First-principles data

Ir₄VSc₃ [R3̄m] by TM → density of states within about 0.2 eV of the Fermi level 0.593 states/eV per atom, spin polarisation near the Fermi level 63.34 %, largest spin moment on one atom 1.549 μB
ZnAg₉ [P4/m] by PBEsol → density of states within about 0.2 eV of the Fermi level 0.270 states/eV per atom
MoTa₂Cd [P4/mmm] by MS-B86bl (remark: doubtful) → density of states within about 0.2 eV of the Fermi level 0.344 states/eV per atom, mean Fermi velocity 3.223 10⁵ m/s
MgAuP [P63/mmc], at 12 GPa by rSCAN → density of states within about 0.2 eV of the Fermi level 0.091 states/eV per atom
PdMnFe₂ [Fm3̄m], 10 GPa by PBEsol+SOC → density of states within about 0.2 eV of the Fermi level 1.611 states/eV per atom, largest spin moment on one atom 2.488 μB, largest orbital moment on one atom, in size 0.051 μB
Al₃Ag₃Co₂ [P4/mmm], 7.5 GPa by PBEsol+SOC → density of states within about 0.2 eV of the Fermi level 0.461 states/eV per atom, largest spin moment on one atom 0.426 μB, largest orbital moment on one atom, in size 0.021 μB
hexagonal Ni₃N, (101̄0) in-plane biaxial strain of +1% by PBEsol → density of states within about 0.2 eV of the Fermi level 0.606 states/eV per atom, energy relative to the unstrained cell 1.821 meV/atom, mean in-plane stress, positive in tension 3.019 GPa
inverse Heusler CoMn₂Ge by r2SCAN (remark: doubtful: the run may have ended in a false, metastable or unconverged electronic or spin state) → density of states within about 0.2 eV of the Fermi level 0.451 states/eV per atom, mean Fermi velocity 4.241 10⁵ m/s, spin polarisation near the Fermi level -18.34 %, largest spin moment on one atom 3.845 μB, orbital moment of the most magnetic element 0.011 μB
TiB [Pnma] by HSE06 → density of states within about 0.2 eV of the Fermi level 0.336 states/eV per atom, shear modulus (Hill average) 217.9 GPa, Young's modulus (Hill average) 496.1 GPa, Poisson's ratio (Hill average) 0.138, longitudinal speed of sound in a polycrystal 10.55 km/s, transverse speed of sound in a polycrystal 6.836 km/s [measured: Young's modulus = 371 GPa]
SnO₂ [Fm3̄m], fixed PbO₂ cell by PBEsol+D3(BJ) → density of states within about 0.2 eV of the Fermi level 0.294 states/eV per atom, mean Fermi velocity 1.620 10⁵ m/s
Ni₂Ag₇ [Fmmm] by r2SCAN → density of states within about 0.2 eV of the Fermi level 0.494 states/eV per atom, energy relative to the I4/mmm structure 18.34 meV/atom
Bi₃S₄ [R3̄m] by vdW-DF-cx → density of states within about 0.2 eV of the Fermi level 0.336 states/eV per atom
In₄RhLa₂Ge₂ [I4/mmm] by HSE06 → density of states within about 0.2 eV of the Fermi level 0.321 states/eV per atom
HfLaP₂ [R3̄m] by r2SCAN → density of states within about 0.2 eV of the Fermi level 0.353 states/eV per atom, mean Fermi velocity 6.730 10⁵ m/s, shear modulus (Hill average) 67.54 GPa, Young's modulus (Hill average) 168.1 GPa, elastic constant C11 189.3 GPa, elastic constant C12 53.60 GPa
ordered InTe₀.₅S₀.₅ [P4/mmm] by PBEsol → density of states within about 0.2 eV of the Fermi level 0.368 states/eV per atom, mean Fermi velocity 9.023 10⁵ m/s
Pt₂TiS₂Se₄ [P3m1], 0.5 GPa by HSE06+D3(BJ) → density of states within about 0.2 eV of the Fermi level 0.157 states/eV per atom
RuMo2Si2 [C2/m] by r2SCAN → density of states within about 0.2 eV of the Fermi level 0.655 states/eV per atom
GaB₂As₂Sb [Imm2], (100) in-plane biaxial strain of +0.5% by HSE06 → density of states within about 0.2 eV of the Fermi level 0.041 states/eV per atom
Cu₂TlRbF₆ [I422], 4 GPa by MS0 → density of states within about 0.2 eV of the Fermi level 0.317 states/eV per atom
Gd2NiZn3 [Pmm2], +1.5% uniaxial strain along [010] by PBEsol → density of states within about 0.2 eV of the Fermi level 0.786 states/eV per atom, spin polarisation near the Fermi level 0.55 %, largest spin moment on one atom 6.838 μB, energy relative to the unstrained cell 1.139 meV/atom, uniaxial stress, positive in tension 1.464 GPa
GaB₂ [P6/mmm] by PBEsol → density of states within about 0.2 eV of the Fermi level 0.157 states/eV per atom, mean Fermi velocity 15.83 10⁵ m/s
Si₄CSn₃ [Pmm2], (001) in-plane biaxial strain of -1% by SCAN → density of states within about 0.2 eV of the Fermi level 0.121 states/eV per atom
Rh3ReAs4 [Pm], -2% biaxial strain in the (001) plane by r2SCAN → density of states within about 0.2 eV of the Fermi level 0.462 states/eV per atom, energy relative to the unstrained cell 10.71 meV/atom, mean in-plane stress, positive in tension -5.639 GPa
Cd₃Ag₃Mg₂ [P6̄m2], [11̄00] axis strained uniaxially by -0.8% by LDA → density of states within about 0.2 eV of the Fermi level 0.300 states/eV per atom
Au₄W [R3̄m] by r2SCAN → density of states within about 0.2 eV of the Fermi level 0.488 states/eV per atom, elastic constant C11 214.8 GPa, elastic constant C12 219.4 GPa, elastic constant C13 133.8 GPa, elastic constant C33 221.2 GPa, elastic constant C44 22.98 GPa
PtPdLa₂Ge₂N₂ [P4̄m2] by PBEsol → density of states within about 0.2 eV of the Fermi level 0.383 states/eV per atom
Pd₂Co₃Fe₃ [P4mm] by r2SCAN → density of states within about 0.2 eV of the Fermi level 0.453 states/eV per atom, spin polarisation near the Fermi level -45.22 %, largest spin moment on one atom 3.144 μB
Ru₂MoNb₃ [P4/mmm], [001] axis strained uniaxially by -1.5% by MS0 (remark: doubtful: the k-mesh, or the interpolation on it, may be too coarse) → density of states within about 0.2 eV of the Fermi level 0.704 states/eV per atom
CuCs₂Te₂ [C2/m], fixed Cs₂PdTe₂ cell by PBEsol → density of states within about 0.2 eV of the Fermi level 0.417 states/eV per atom
InTi₄N₂S [P6̄m2], under biaxial strain of +2.4% in the (112̄0) plane, other dimensions fixed by WC → density of states within about 0.2 eV of the Fermi level 0.574 states/eV per atom
Ru₅Ta₄ [I4/mmm] by PBEsol → density of states within about 0.2 eV of the Fermi level 0.783 states/eV per atom
Ag₂CoSc₃ [P4/mmm], under biaxial strain of +2.25% in the (001) plane, other dimensions fixed by PBEsol → density of states within about 0.2 eV of the Fermi level 0.856 states/eV per atom, spin polarisation near the Fermi level 0.36 %, largest spin moment on one atom 0.761 μB, magnetocrystalline anisotropy (positive for an easy axis) 0.008 meV/atom, magnetocrystalline anisotropy per volume (positive for an easy axis) 0.070 MJ/m³, orbital moment of the most magnetic element 0.046 μB